Formula  Symmetry  System  Theory  Remark  Result
Pb2OICl  Cmme  -  r²SCAN+rVV10  -  electrons per atom (filled shells, I 5p) 5.4; band centre from the valence band top (filled shells, I 5p) -0.97 eV; electrons per atom (filled shells, Cl 3p) 5.4; band centre from the valence band top (filled shells, Cl 3p) -2.27 eV
ScCrB4  Pbam  -  r2SCAN  -  electrons per atom (filled shells, Sc 3d) 1.8; band centre from the Fermi level (filled shells, Sc 3d) -3.36 eV; electrons per atom (filled shells, Cr 3d) 5.0; band centre from the Fermi level (filled shells, Cr 3d) -2.74 eV; electrons per atom (filled shells, B 2p) 2.6; band centre from the Fermi level (filled shells, B 2p) -4.75 eV
orthorhombic AlLi2Na3Si2O8  No. 64  -  r2SCAN  -  quadrupole coupling size (Al) 2.70 MHz; highest NQR line (Al) 0.809 MHz
tetragonal Ga2AuRhLa  No. 129  -  r2SCAN  -  calculated band gap with spin-orbit coupling 0.00 eV
monoclinic Ag2LaF6  No. 12  -  r2SCAN  -  magnetisation 0.075 T; spin polarisation at Fermi level -100 %
orthorhombic AlRuLa  No. 62  -  r2SCAN  -  plasma frequency 3.57 eV; rms Fermi velocity 4.24 ×10⁵ m/s; resistivity times mean free path 17.5 ×10⁻¹⁶ Ω m²; lowest plasma frequency 2.99 eV; highest plasma frequency 4.04 eV; resistivity times mean free path along best axis 12.2 ×10⁻¹⁶ Ω m²
Fr2NaCmF6  Fm-3m  -  r²SCAN shifted to the HSE06 gap  -  onset of direct absorption at 10 per μm 7.86 eV; direct absorption at 589 nm 0.00 per μm; efficiency of an ideal solar cell 0.5 μm thick by direct absorption 0.0 %
tetragonal InCuCl4  No. 82  -  r²SCAN+rVV10  -  energy above hull 75 meV/atom; cohesive energy 3.11 eV/atom; density 3.53 g/cm³
monoclinic ZrScSr2O6  No. 12  -  r2SCAN  -  volume 14 Å³ per atom
orthorhombic Zn2Y2Si3  No. 63  -  r2SCAN  -  states at the Fermi level 0.15 per eV per atom
tetragonal SnRh9Hf2  No. 123  119Sn Mössbauer effect  r2SCAN  -  isomer shift against CaSnO3 or SnO2 (Sn) 1.51 mm/s; quadrupole splitting (Sn) -0.09 mm/s; field gradient Vzz (Sn) 1.12 ×10²¹ V/m²; field gradient's asymmetry (Sn) 0.00
Mg2Ti4CN  P-3m1  -  r2SCAN  -  width of hyperbolic range 0.00 eV; mean interband ε2 from 800 to 2500 nm 26
tetragonal Pd6MnZr  No. 123  -  r2SCAN  -  states at the Fermi level per eV per atom of its element (Zr 4d) 0.55; states at the Fermi level per eV per atom of its element (Mn 3d) 0.20; states at the Fermi level per eV per atom of its element (Pd 4d) 0.52
orthorhombic Ga3Zn2Sr3  No. 63  -  r2SCAN  -  unscreened plasma energy of free electrons 2.87 eV; least unscreened plasma energy over polarisations 2.27 eV; lowest plasmon 11.54 eV; plasmonic quality −ε1/ε2 at 633 nm 0.24; sunlight absorbed by an opaque piece 43 %; daylight through a 10 nm film 29 %
tetragonal Co2HoGe2  No. 139  -  r2SCAN  -  mean Bader basin volume (Ho) 15.7 Å³; mean Bader basin volume (Co) 13.5 Å³; mean Bader basin volume (Ge) 17.6 Å³
Y6Sc2Al  P42/mnm  -  r2SCAN  -  electrons per atom (filled shells, Y 4d) 2.1; band centre from the Fermi level (filled shells, Y 4d) -1.02 eV; electrons per atom (filled shells, Sc 3d) 1.7; band centre from the Fermi level (filled shells, Sc 3d) -0.81 eV; electrons per atom (filled shells, Al 3p) 2.5; band centre from the Fermi level (filled shells, Al 3p) -1.74 eV
MoFe6Al5  Cmmm  -  r2SCAN  -  field gradient Vzz (Mo) -0.70 ×10²¹ V/m²; field gradient's asymmetry (Mo) 0.34; quadrupole coupling size (Mo) 0.371 MHz; highest NQR line (Mo) 0.109 MHz
Cs2CuBr4  Pnma  -  r²SCAN+rVV10  -  shear modulus 5.1 GPa; Young's modulus 13.8 GPa; Poisson ratio 0.35; density 4.27 g/cm³; hydrostatic bulk modulus 14.9 GPa; universal anisotropy index 2.3
orthorhombic Rh5Sc6Ge  No. 71  -  r2SCAN  -  interband ε2 (3 eV) 8.3; interband ε2 (5 eV) 12
trigonal AuRh2Sr6  No. 162  -  r2SCAN  -  calculated band gap 0.0 eV
monoclinic Mn2Sc2GeSiC  No. 8  -  r2SCAN  -  mean Bader charge (Sc) 1.64 e; mean Bader charge (Mn) 0.34 e; mean Bader charge (Ge) -1.22 e; mean Bader charge (Si) -0.96 e; mean Bader charge (C) -1.78 e
trigonal PuUKCl6  No. 163  -  r²SCAN+U  -  field gradient Vzz (K) 0.27 ×10²¹ V/m²; field gradient's asymmetry (K) 0.00; quadrupole coupling size (K) 0.395 MHz; highest NQR line (K) 0.197 MHz; field gradient Vzz (Cl) -3.23 ×10²¹ V/m²; field gradient's asymmetry (Cl) 0.31
SbO(AsO4)  P212121  -  r2SCAN  -  electrons per atom (filled shells, As 4p) 1.2; band centre from the valence band top (filled shells, As 4p) -4.99 eV; electrons per atom (filled shells, O 2p) 5.0; band centre from the valence band top (filled shells, O 2p) -2.45 eV
orthorhombic HgCuPbO4  No. 74  -  HSE06  -  sizes of the largest moments within atomic spheres (Cu) 0.74 μB; sizes of the largest moments within atomic spheres (O) 0.12 μB
tetragonal Ga2Ni9Te  No. 123  -  r2SCAN  -  states at the Fermi level 0.64 per eV per atom
CrMn2GeN  I4/mcm  -  r2SCAN  metallic, and in good metals electrons carry most of the heat  bulk over shear modulus 1.73; longitudinal sound speed 5.22 km/s; transverse sound speed 2.98 km/s; mean sound speed 3.31 km/s; Debye temperature 422 K; minimum lattice thermal conductivity 1.1 W/(m K)
orthorhombic IrRhNiV  No. 47  -  r2SCAN  -  permittivity at 633 nm (ε1) -8.7; permittivity at 633 nm (ε2) 56
tetragonal BiPd2Rh  No. 123  -  r2SCAN  -  field gradient Vzz (Rh) -8.09 ×10²¹ V/m²; field gradient's asymmetry (Rh) 0.00; field gradient Vzz (Pd) -8.25 ×10²¹ V/m²; field gradient's asymmetry (Pd) 0.15; quadrupole coupling size (Pd) 132 MHz; highest NQR line (Pd) 39.3 MHz
orthorhombic GaPr2SbO7  No. 74  -  r2SCAN  -  electron density of states mass 0.35 m_e; effective density of conduction states at 300 K 5.3e+18 per cm³; distance to the next conduction band 1.53 eV; hole mass 3.5 m_e; hole density of states mass 4.9 m_e; effective density of valence states at 300 K 2.7e+20 per cm³
cubic Nb4Ba3O12  No. 229  -  r2SCAN  -  mean Bader basin volume (Ba) 20.6 Å³; mean Bader basin volume (Nb) 9.6 Å³; mean Bader basin volume (O) 13.5 Å³
C26H26Br2CuN6O2S2  P-1  -  r²SCAN+rVV10  -  effective density of valence states at 300 K 3.5e+20 per cm³; distance to the next valence band of its spin 0.22 eV; distance to the valence top of the other spin 0.01 eV
monoclinic WNbO5  No. 15  -  r²SCAN+U  -  Curie Weiss temperature 0.35 K